First-principles data

Task: estimate the HSE06 hybrid DFT result for HgAs<sub>2</sub>(11-20) surface [No. 164] (7.4 Å thick layer).
Answer: calculated band gap 1.05 eV

Task: estimate the MS1 result for mercury replacing gold in AuK<sub>2</sub>P [No. 63] (1 of 8 replaced) (remark: doubtful: it includes the strain energy of another functional's geometry).
Answer: substitution energy E<sub>sub</sub> 1.21 eV

Task: estimate the HSE06 hybrid DFT result for titanium replacing vanadium (4-fold site) in V<sub>3</sub>C<sub>2</sub> [No. 63] (1 of 18 replaced).
Answer: substitution energy E<sub>sub</sub> -0.04 eV

Q: What does DFT-LDA give for ordered Sn<sub>0.5</sub>Ge<sub>0.25</sub>Si<sub>0.25</sub>(10-10) surface [No. 164] (3.7 Å thick hydrogen-passivated film)?
A: The EA is 4.00 eV.

Task: estimate the r2SCAN+D4 result for the neutral tellurium vacancy (site 1 of 3) in ordered Mg<sub>0.5</sub>Cd<sub>0.5</sub>Se<sub>0.25</sub>Te<sub>0.75</sub> [No. 5] (32-atom supercell, elemental reference states) (remark: doubtful: it includes the strain energy of another functional's geometry).
Answer: formation energy 3.37 eV

Q: What does DFT-LDA give for a sheet of Mg2Ga2S2Se3 [P-3m1] (1 layer)?
A: The calculated band gap is 0.80 eV.

Task: estimate the vdW-DF-cx result for chlorine replacing arsenic (8-fold site) in WAs<sub>2</sub> [No. 12] (1 of 24 replaced) (remark: doubtful: it includes the strain energy of another functional's geometry).
Answer: substitution energy E<sub>sub</sub> 0.89 eV

Task: estimate the DFT (PBEsol) result for zinc replacing gallium in GaNa<sub>3</sub>F<sub>6</sub> [No. 148] (1 of 4 replaced).
Answer: substitution energy E<sub>sub</sub> 4.33 eV

Q: What does optB86b-vdW give for lutetium replacing lanthanum (15-fold site) in CuLa<sub>3</sub> [No. 62] (1 of 24 replaced) (remark: doubtful: it includes the strain energy of another functional's geometry)?
A: The substitution energy E<sub>sub</sub> is 0.06 eV.

Task: estimate the HSE06 hybrid DFT result for zinc replacing thallium in In<sub>5</sub>TlS<sub>6</sub> [No. 11] (1 of 4 replaced).
Answer: calculated largest energy gap near the Fermi level 1.513 eV and calculated occupied-unoccupied gap 0.000 eV

Task: estimate the r2SCAN meta-GGA result for InPdPtLa(10-10) surface [No. 186] (12.0 Å thick layer).
Answer: density of states within about 0.2 eV of the Fermi energy 0.569 states/eV per atom

Task: estimate the r2SCAN+rVV10 result for tellurium replacing sulfur in GeS<sub>2</sub> [No. 137] (1 of 16 replaced).
Answer: substitution energy E<sub>sub</sub> 1.02 eV

Task: estimate the r2SCAN-L result for Ti5VPb2O [Cm].
Answer: density of states within about 0.4 eV of the Fermi energy 0.911 states/eV per atom

Task: estimate the DFT (PBEsol) result for Cs3KNa4Se2Te2 [I4mm].
Answer: low-frequency dielectric constant 9.4

Q: What does HSE06 hybrid DFT give for PtGeTe(001) surface [No. 198] (9.4 Å thick layer)?
A: The calculated band gap is 0.29 eV.

Task: estimate the r2SCAN+D4 result for Zn<sub>3</sub>SSe<sub>2</sub>(100) surface [No. 119] (5.9 Å thick layer) (remark: doubtful: it includes the strain energy of another functional's geometry).
Answer: γ<sub>surf</sub> 0.59 J m⁻²